## atomic oxygen incorporated interstitially just below the (0001)-oriented Ru surface, the most weakly bound atom of an adsorbed layer of 15.7 O atoms/nm² (9 per cell), with the others left on the surface, most stable site up to 2.15 Å deep
RPBE on rescaled rev-vdW-DF2 geometries results
remark: the same calculation in rev-vdW-DF2 missed its lab check on pure metals
E_rel with respect to O_ads: 2.35 eV

## gaseous Co(EtCp)F, name: (ethylcyclopentadienyl)fluorocobalt
ωB97M-V//ωB97X-D3(BJ) results
energy of the optimised anion relative to the vertically formed anion: -0.08 eV

## diffusion of the pair of substitutional Ti and a vacancy on Ni sites along the Σ5 (210)[001] symmetric tilt grain boundary in CsCl-type NiAl
r2SCAN meta-GGA results
remark: not checked against measurements; the defect's lowest form includes an antisite, and might come apart
E_seg relative to the same defect in bulk NiAl (negative = bound): -1.46 eV

## amorphous Ga-Zn oxide (Ga:Zn = 1:1), O atom (bonded to 1 Ga and 2 Zn; 3.15 Å from the defect) at an O vacancy holding two H (charge 0; as two H on metals; the missing O was bonded to 1 Ga and 2 Zn; nearest metals Ga at 1.8 Å, Zn at 2.0 Å, Zn at 2.1 Å, Zn at 2.8 Å and Zn at 3.7 Å)
HSE06 on r2SCAN geometries results
remark: such values missed their lab check; a learned potential made the glass
¹⁷O quadrupole coupling constant (C_Q): 5.47 MHz

## O vacancy close to the GaN(0001)/Al₂SiO₅ interface, 1.1 Å into the amorphous Al2SiO5 from interface 2, the N face, (000-1), of GaN against Al2SiO5, at a site bonded to 2 Al + 1 Si, Fermi level at the VBM of GaN, against O2 molecules
r2SCAN meta-GGA results
remark: one site in one model; a lower structure may be missing; not checked against measurements
defect formation energy in charge state +2: 1.99 eV

## OsAl (Pm-3m), free-standing 0.96 nm diameter [111] nanowire, 28 atoms per repeat, as Al14Os14, 300 K, current along the wire
RPBE on rescaled r2SCAN geometries results
remark: not checked against measurements; functionals differ widely on its moments
G_ball (ΔE_F = -0.2 eV): 6.15 G₀
G_ball (ΔE_F = -0.1 eV): 6.66 G₀
G_ball (ΔE_F = +0.1 eV): 6.24 G₀
G_ball (ΔE_F = +0.2 eV): 5.03 G₀

## surface reaction CHC(O)CHC(CH)O* + O* ⟶ CHC(O)CC(CH)O* + OH* on the Ir(100) slab
harmonic transition-state theory on RPBE//rev-vdW-DF2 results
log10 of the forward reaction rate per site in s⁻¹ at unit coverages and 200 °C: -3.3
log10 of the forward reaction rate per site in s⁻¹ at unit coverages and 300 °C: -0.5
log10 of the forward reaction rate per site in s⁻¹ at unit coverages and 400 °C: 1.6
log10 of the reverse rate coefficient in s⁻¹ per surface site at 300 °C, for unit coverages of the reacting species: -9.0

## bulk MnCl2 (R-3m), etch reaction MnCl2(s) + H2(g) → MnHCl(g) + HCl(g)
HSE06-D3(BJ)//r2SCAN+rVV10 results
remark: only r2SCAN+rVV10 has a lab check's verdict
energy of the overall reaction per atom removed: 4.05 eV

## antipolar orthorhombic Pbca HfO₂ with a scandium cation fraction of 12.5% and a compensating oxygen-vacancy concentration of 3.12% of O sites, clamped to the polar phase's (001) plane at 0% biaxial strain, in its own lowest orientation, one quasi-random Hf28Sc4O62 cell
DFT-LDA results
remark: not checked against measurements
short lattice constant of the pseudocubic cell: 4.986 Å
second-longest pseudocubic lattice parameter: 5.009 Å
max(a_pc, b_pc, c_pc): 5.154 Å

## amine-functionalized monoclinic HfO₂(001) bearing 3.8 bridging NH₂ and 3.8 bridging OH groups per square nanometer, C atom (bonded to H, N and C; one of 2 alike) of intact adsorbed pyridine, coverage 0.95 per nm²
PBEsol ΔSCF on r2SCAN+rVV10 geometries results
remark: its lab check passed, but had no case like this; the surface is metastable, as it has a lower form; less sure, as electrons probably drifted into a level that the hole pulls down
C 1s core-level binding energy (CLBE, from the surface's pre-adsorption vacuum level, aligned to one measured peak): 290.56 eV

## alpha-quartz germanium oxide, Mg-for-Ge substitution, charge +1, spin 3/2, about C2 symmetry, nucleus: Mg with 4 O at 1.90 to 1.97 Å, part of the defect, 1.97 Å from the atom with the most spin
PBEsol on HSE06 geometries results
remark: a lower, rearranged state exists; the ground state is unsure
magnesium-25 quadrupole coupling constant eQV_zz/h: 6.24 MHz
site spin magnetisation (Voronoi-cell integration): -0.009 electrons

## addition reaction OsO₄ + CH₃OH → OsO₃(CH₃O)(OH) in the gas phase
ωB97M-V//ωB97X-D3(BJ) results
Eckart tunneling coefficient of the highest-lying transition state at 100 °C: 2.5
Eckart tunneling coefficient of the highest-lying transition state at 200 °C: 1.8
Eckart tunneling coefficient of the highest-lying transition state at 300 °C: 1.5
Eckart tunneling coefficient of the highest-lying transition state at 400 °C: 1.3

## wurtzite-type GaN with lutetium substituted on 33.3% of the cation sites, (0001) film at 0% biaxial strain, one quasi-random Ga32Lu16N48 cell, uniform polarization reversal through the layered hexagonal structure
r2SCAN+rVV10 results
remark: not checked against measurements
polarization switching barrier: 342.3 meV per formula unit
energy of the polarization-reversed state with respect to the starting state, for a fixed dopant arrangement: 1.5 meV per formula unit
spontaneous polarisation along c, taken as half the switched charge: 111.5 μC/cm2

## orthorhombic (Pca2_1) Hf₀.₅Zr₀.₅O₂(001) ferroelectric capacitor with Ti-terminated TiN(111) electrodes at zero bias, 8 cation planes thick, ordered alloy, rock-salt TiN strained to fit the film, abrupt single-domain model, polarization counted from cubic fluorite, with 1/2 O added and 1/2 H added for each outermost cation at its top interface, polarized toward the top interface
spin-polarized r2SCAN+rVV10 on geometries relaxed without spin results
remark: not checked against measurements; the reference film became distorted at an interface; includes any change in the interface's reconstruction
interface hydroxylation energy per OH relative to the stoichiometric interface, from O₂ and H₂ at 0 K, uncorrected: -6.30 eV per OH added

## hydroxylated α-Al2O3(0001), with 15.3 bridging OH per nm², reaction O-H* + AlHMe2 → O-AlMe2* + H2 (first ligand exchange), 1.37 nm² cell
rev-vdW-DF2//r2SCAN+rVV10 results
remark: not checked against measurements
adsorption energy prior to reaction (negative values indicate binding): -1.72 eV
energy of the separated products relative to the separated reactants for the best site identified: -2.29 eV

## reaction Mo(PhEt)2* → Mo(cyclo[C(CHCH3)CHCHCHCHCH])(PhEt)* + H* on Mo(321) precovered with 9.0 NH per nm², 1.67 nm² cell, PhEt: ethylbenzene
harmonic transition-state theory on RPBE//rev-vdW-DF2 results
remark: the layer rearranges into a higher form than its reference, and a lower one may exist; the search may have missed a lower arrangement of the layer; may be too fast, as any rise to the separated fragments isn't counted; the reactant is unbound in this method, so this means little
log10 of the forward rate coefficient in s⁻¹ at 200 °C: -30.2
log10 of the forward rate coefficient in s⁻¹ at 300 °C: -22.9
log10 of the forward rate coefficient in s⁻¹ at 400 °C: -17.8

## transition state for diffusion of F into the Ru/Si-terminated CsCl-type RuSi(110) surface, the most weakly bound atom of an adsorbed layer of 5.5 F atoms/nm² (4 per cell), with the others left on the surface, between its most stable site on the surface and that 2.15 to 4.3 Å deep
rev-vdW-DF2 results
remark: the saddle leads to a state with a displaced host atom; the saddle leads to a state with another adatom moved
lower frequency of the two F modes orthogonal to the reaction coordinate in a rigid host: 269 cm-1
F vib. freq. (fixed host, higher of 2 modes ⊥ to path): 324 cm-1

## supported Ru_4 cluster on a single layer of MoTe₂, lowest flat-lying form
r2SCAN+rVV10 results
remark: the flat form isn't level
shortest Ru-Ru bond length in the cluster: 2.35 Å
nearest-neighbor distance to a surface Te atom: 2.49 Å
net Bader charge of the cluster: -0.45 e
net spin magnetization of the cluster by Hirshfeld partitioning: 3.3 μB
adhesion energy from a single-point free-cluster reference at the supported geometry (positive if bound): 7.04 eV

## TaF* → Ta* + F* on Al₃Ta(110), Al termination, C precoverage 9.3 nm⁻², 1.4 nm² cell
harmonic transition-state theory on r2SCAN+rVV10//rev-vdW-DF2 results
remark: the same calculation in rev-vdW-DF2 missed its lab check on clean surfaces' barriers; the surface itself rearranges; the layer rearranges into a lower form than its reference; an adsorbed state may be short-lived; the layer has a lower arrangement that the search missed; the barrier may be too high, as the path starts above the reactants' lowest state; the saddle has no imaginary mode on a rigid slab; counts from the reactant's rearranged layer; the top may be too high, as its layer is in a higher form than the reactant's; the search may have missed a lower arrangement of the layer; may include a further rebuilding of the surface; the barrier may be too low, as DFT didn't follow the whole path
log10 of the forward rate coefficient in s⁻¹ at 200 °C: -6.8
log10 of the forward rate coefficient in s⁻¹ at 300 °C: -3.5
log10 of the forward rate coefficient in s⁻¹ at 400 °C: -1.1

## diamond (Fd-3m) with Ga on 1.56% of the C sites (2.8×10²¹ cm⁻³), periodic array of neutral dopants, at the undoped r2SCAN lattice, no spin-orbit coupling
HSE06 on r2SCAN geometries results
remark: not checked against measurements; unreliable, as the coarse k-mesh may polarize the carriers falsely; its carriers are neither clearly free nor bound
minority-spin CBM minus majority-spin CBM: 0.014 eV

## α-cristobalite SiO₂(101) surface with 4.9 single silanol groups per nm², band of the Si-O stretch of OH bonded to Si (mixed with the bend of OH bonded to Si; motion of the slab's own bonds; the lower in wavenumber of 2 such; 3 modes per cell) at the reacting site before the step Al-O-H* + HfCl4 → Al-O-HfCl3* + HCl (earlier: AlMe3 monomer binds at O-H and loses Me as CH4, then H2O replaces the grafted group's Me with OH, releasing CH4 (twice)), 1.6 nm² cell
rev-vdW-DF2 results
remark: such values missed their lab check in r2SCAN+rVV10
harmonic vibrational frequency (intensity-weighted average): 890 cm-1

## BN (F-43m), C on B's site next to a vacancy of N, charge +1, spin 1/2, about C3v symmetry, nucleus: B with 4 N at 1.56 to 1.57 Å, 5.25 Å from the atom with the most spin, mean of 3 alike
r2SCAN on HSE06 geometries results
¹¹B quadrupolar coupling constant C_Q: 0.25 MHz
site spin magnetisation (Voronoi-cell integration): 0.004 electrons

## zirconium disilicide (Cmcm, #63), diffusion of interstitial C
r2SCAN+rVV10 on rescaled r2SCAN geometries results
remark: not checked against measurements; one hop wasn't confirmed by a DFT saddle, so a barrier may be higher
migration energy E_m along [001] excluding zero-point energy: 1.19 eV
energy barrier for [001] diffusion with zero-point vibrational energy from r2SCAN: 1.15 eV

## process 2 Dy(C₅H₅)₂Cl(cr) → Dy₂C₂₀Cl₂H₂₀(g), chain structure, space group P212121, 4 formula units per primitive cell
r2SCAN+rVV10//rev-vdW-DF2 results
remark: the same calculation in rev-vdW-DF2 missed its lab check on differences between like compounds
static energy of sublimation ΔE_sub, phonons and molecular vibrations excluded: 156.6 kJ/mol
Δ_subH at 298 K: 150.4 kJ/mol

## interstitial O near the a-Al₂O₃/a-In₃GaZn₂O₈ interface, 2.9 Å into the amorphous Al2O3 from interface 2, bonded to 2 Al + 1 In at charge +2, bonded to 2 Al + 1 Zn at charge -2
HSE06 hybrid DFT results
remark: one site in one model; a metastable level; includes a wider rearrangement of the stack; not converged with the cell's size; its depth differs with its charge; this method missed its lab check
thermodynamic charge-state transition energy (-1/-2) measured from the valence band top of amorphous In₃GaZn₂O₈: 0.87 eV
(-1/-2) charge transition level below the CBM of amorphous In₃GaZn₂O₈: 1.39 eV
thermodynamic charge-state transition energy (-1/-2) measured from the valence band top of amorphous Al₂O₃: 1.34 eV
(-1/-2) charge transition level below the CBM of amorphous Al₂O₃: 4.09 eV

## silicon-rich hydrogenated amorphous silicon nitride (SiN:H) with 13% H (modelled as Si52N56H16), reaction Si-Si + NH3 → Si-NH2 + H-Si of one molecule with one Si-Si bond, at one 2.43 Å bond picked for a low transition state, with the attacked Si bonded to 3 N and 1 Si, and the leaving Si to 1 H, 2 N and 1 Si at angles of 106°, 110° and 117° to the bond
transition-state theory on r2SCAN+rVV10 results
remark: not checked against measurements; the glass is a bond-switching model; other bonds change too; may be several orders of magnitude too high; the highest of 2 saddles; leaves out any barrier to the bond's final parting; a higher saddle may lie on the way; no tunnelling or back reaction
log10 of the rate constant in s⁻¹ from the pre-reaction complex at 25 °C: -11.6
log10 per-bond rate (s⁻¹, equilibrated with 1 bar of gas, 25 °C): -14.1

## the reaction Co(iPr-dad)2(g) + SiH4(g) → CoSi(s) + iPr-dad(g) + CH3CH(CH3)NCCHNC(CH3)CH3(g) + 3 H2(g), iPr-dad: 1,4-diisopropyl-1,4-diazabutadiene
RPBE//rev-vdW-DF2 results
remark: this method missed its lab check, putting depositions too far uphill
reaction energy (electronic): -0.10 eV
ΔG at 200 °C with each gas at 1 bar: -2.60 eV
ΔG at 300 °C with each gas at 1 bar: -3.05 eV
ΔG at 400 °C with each gas at 1 bar: -3.50 eV

## a-InGaO (In:Ga = 1:5), O atom (bonded to 3 Ga; 3.74 Å from the defect) at interstitial H (charge +1; as a hydroxyl; nearest metals Ga at 2.4 Å, Ga at 2.5 Å, In at 2.5 Å, Ga at 2.7 Å and Ga at 3.3 Å)
r2SCAN meta-GGA results
remark: not checked against measurements; a learned potential made the glass; without the cell's charged background, about 0.2 eV higher per unit of positive charge; with the core hole its sign may differ
O 1s BE shift (initial state only) vs. mean O BE of the defect-free film: 0.36 eV
defect-induced initial-state shift in the O 1s binding energy of the same atom: 0.33 eV

## gaseous Ir(SiH3)(acac)2, acac: acetylacetonate
ωB97X-D3(BJ) results
dipole moment: 1.24 D

## the reaction H2* → 2 H* on Si-terminated TaSi2(10-12) precovered with 9.2 Cl per nm², 1.53 nm² cell
harmonic transition-state theory on rev-vdW-DF2 results
remark: this method missed its lab check on clean surfaces' barriers; the layer has a lower arrangement that the search missed; the surface itself rearranges; counts from the reactant's rearranged layer; the top may be too high, as its layer is in a higher form than the reactant's; may include a further rebuilding of the surface; the layer is metastable; getting through the layer probably has a higher barrier
log10 γ (reaction probability per gas-phase collision with the surface, no blocking by the layer, 300 °C): -6.0

## Fe3 cluster adsorbed on clean AlN(101̄0), lowest form found, unreacted with the surface
rev-vdW-DF2 results
remark: the same calculation in r2SCAN+rVV10 missed its lab check
cluster binding energy per atom vs. separated adatoms on the surface (positive = bound): 0.83 eV
binding energy of one atom to the rest of the adsorbed cluster, relative to an isolated adatom (positive if bound): 0.98 eV
E_form per atom (vs. bulk metal): 1.66 eV
mean adsorption energy per atom relative to free atoms (positive = exothermic): 3.37 eV

## calcium difluoride (Fm3̄m, #225), La–O defect pair (La_Ca–O_F), in its lowest form at each charge
r2SCAN meta-GGA results
remark: the supercell may bias an open shell's anisotropy; not checked against measurements
lowest eigenvalue of the elastic dipole tensor in charge state +1, with the Fermi level at the VBM (positive for lattice expansion): 3.9 eV
intermediate principal value of the force dipole tensor (elastic dipole, positive for dilation of the crystal) in the +1 charge state, E_F at the valence band top: 8.2 eV
highest principal component of the elastic dipole tensor, P_max (charge state +1, Fermi level at the valence band maximum, positive for expansion of the host): 8.6 eV